compound, functional, shortest bond from adsorbate C to surface Cu [Å], longest C-N bond length within the adsorbate [Å]
CH3N(CH)CH3 on Cu(111), rev-vdW-DF2, 2.01, 1.46